Calculated properties

## InAsSe (No. 11)
HSE06 results
computed least direct gap: 1.19 eV
computed band gap with spin-orbit coupling: 0.90 eV

## BiTeS (No. 14)
HSE06 results
computed least direct gap: 0.67 eV
computed band gap with spin-orbit coupling: 0.00 eV

## Sc7CrW12O48 (No. 1)
HSE06 results
computed least direct gap: 4.99 eV

## LiBa2ReN4 (No. 11)
HSE06 results
computed least direct gap: 2.83 eV
computed band gap with spin-orbit coupling: 2.83 eV

## bixbyite In2O3 (Ia-3)
HSE06 results
computed least direct gap: 2.63 eV
density: 7.07 g/cm³
lab value: band gap = 2.8 eV (cubic, direct), density = 7.2 g/cm³

## TaNbS4 (No. 6)
r2SCAN+D4 results
computed least direct gap: 0.31 eV

## LuYO3 (Pnma)
HSE06 results
computed least direct gap: 6.11 eV

## Ruddlesden-Popper Ba2ZrO4 (I4/mmm)
HSE06 results
computed least direct gap: 4.81 eV
density: 6.07 g/cm³
energy above competing phases: -10 meV/atom

## Zn2GaPN4 (No. 31)
HSE06 results
computed least direct gap: 3.70 eV

## HgGa4Sb4Te (No. 8)
r2SCAN+rVV10 results
computed least direct gap: 0.26 eV

## Sb2F7 (No. 11)
HSE06 results
computed least direct gap: 5.40 eV

## Al2SnO4 (No. 40)
HSE06 results
computed least direct gap: 4.73 eV
computed band gap with spin-orbit coupling: 4.66 eV